Computed values

Crystal & Functional & Remark & Result \\
\hline
Ge$_{23}$Sb$_{29}$Se$_{24}$S$_{24}$ glass & r2SCAN+rVV10 & a learned potential made the glass; this method failed its lab check; its conductivities tend to be low & Allen-Feldman thermal conductivity at 100 K 0.146 W/mK; Allen-Feldman thermal conductivity at 150 K 0.156 W/mK; Allen-Feldman thermal conductivity at 200 K 0.160 W/mK; Allen-Feldman thermal conductivity at 250 K 0.163 W/mK; Allen-Feldman thermal conductivity at 400 K 0.165 W/mK; Allen-Feldman thermal conductivity at 500 K 0.166 W/mK \\
amorphous Hf52Al32Zr16 oxide & r2SCAN+rVV10 & a learned potential made the glass; this method failed its lab check; its conductivities tend to be low & Allen-Feldman thermal conductivity at 100 K 0.386 W/mK; Allen-Feldman thermal conductivity at 150 K 0.555 W/mK; Allen-Feldman thermal conductivity at 200 K 0.689 W/mK; Allen-Feldman thermal conductivity at 250 K 0.789 W/mK; Allen-Feldman thermal conductivity at 400 K 0.958 W/mK; Allen-Feldman thermal conductivity at 500 K 1.01 W/mK \\
Ge$_{31}$As$_8$Sb$_{23}$Te$_{38}$ glass & r2SCAN+rVV10 & a learned potential made the glass; this method failed its lab check; its conductivities tend to be low & Allen-Feldman thermal conductivity at 600 K 0.160 W/mK \\
64.9HfO$_2$·19.6La$_2$O$_3$·15.5Al$_2$O$_3$ glass & r2SCAN+rVV10 & a learned potential made the glass; this method failed its lab check; its conductivities tend to be low & Allen-Feldman thermal conductivity at 600 K 0.882 W/mK \\
amorphous Si22Ge19As7Se52 & r2SCAN+rVV10 & a learned potential made the glass; this method failed its lab check; its conductivities tend to be low & Allen-Feldman thermal conductivity at 100 K 0.148 W/mK; Allen-Feldman thermal conductivity at 150 K 0.161 W/mK; Allen-Feldman thermal conductivity at 200 K 0.167 W/mK; Allen-Feldman thermal conductivity at 250 K 0.171 W/mK; Allen-Feldman thermal conductivity at 400 K 0.176 W/mK; Allen-Feldman thermal conductivity at 500 K 0.177 W/mK \\
47La$_2$O$_3$·34.8SiO$_2$·13.6HfO$_2$·4.5Al$_2$O$_3$ glass & r2SCAN+rVV10 & a learned potential made the glass; this method failed its lab check; its conductivities tend to be low & Allen-Feldman thermal conductivity at 100 K 0.385 W/mK; Allen-Feldman thermal conductivity at 150 K 0.501 W/mK; Allen-Feldman thermal conductivity at 200 K 0.580 W/mK; Allen-Feldman thermal conductivity at 250 K 0.633 W/mK; Allen-Feldman thermal conductivity at 400 K 0.714 W/mK; Allen-Feldman thermal conductivity at 500 K 0.739 W/mK \\
amorphous Ge46Sb19As5Te30 & r2SCAN+rVV10 & a learned potential made the glass; this method failed its lab check; its conductivities tend to be low & Allen-Feldman thermal conductivity at 600 K 0.173 W/mK \\
amorphous Sb27Ge7Te66 & r2SCAN+rVV10 & a learned potential made the glass; this method failed its lab check; its conductivities tend to be low & Allen-Feldman thermal conductivity at 100 K 0.145 W/mK; Allen-Feldman thermal conductivity at 150 K 0.150 W/mK; Allen-Feldman thermal conductivity at 200 K 0.152 W/mK; Allen-Feldman thermal conductivity at 250 K 0.154 W/mK; Allen-Feldman thermal conductivity at 400 K 0.155 W/mK; Allen-Feldman thermal conductivity at 500 K 0.155 W/mK \\
amorphous B42N36Si22 at 2.821 g/cm³ & r2SCAN+rVV10 & a learned potential made the glass; this method failed its lab check; its conductivities tend to be low & Allen-Feldman thermal conductivity at 600 K 1.66 W/mK \\
amorphous Ti61Si39 oxide & r2SCAN+rVV10 & a learned potential made the glass; this method failed its lab check; its conductivities tend to be low & Allen-Feldman thermal conductivity at 100 K 0.468 W/mK; Allen-Feldman thermal conductivity at 150 K 0.655 W/mK; Allen-Feldman thermal conductivity at 200 K 0.788 W/mK; Allen-Feldman thermal conductivity at 250 K 0.887 W/mK; Allen-Feldman thermal conductivity at 400 K 1.06 W/mK; Allen-Feldman thermal conductivity at 500 K 1.12 W/mK \\
amorphous Ta56Nb30Ge14 oxide & r2SCAN+rVV10 & a learned potential made the glass; this method failed its lab check; its conductivities tend to be low & Allen-Feldman thermal conductivity at 100 K 0.377 W/mK; Allen-Feldman thermal conductivity at 150 K 0.506 W/mK; Allen-Feldman thermal conductivity at 200 K 0.595 W/mK; Allen-Feldman thermal conductivity at 250 K 0.659 W/mK; Allen-Feldman thermal conductivity at 400 K 0.769 W/mK; Allen-Feldman thermal conductivity at 500 K 0.807 W/mK \\
amorphous Si63Ca37 oxide & r2SCAN+rVV10 & a learned potential made the glass; this method failed its lab check; its conductivities tend to be low & Allen-Feldman thermal conductivity at 100 K 0.444 W/mK; Allen-Feldman thermal conductivity at 150 K 0.600 W/mK; Allen-Feldman thermal conductivity at 200 K 0.702 W/mK; Allen-Feldman thermal conductivity at 250 K 0.772 W/mK; Allen-Feldman thermal conductivity at 400 K 0.894 W/mK; Allen-Feldman thermal conductivity at 500 K 0.937 W/mK \\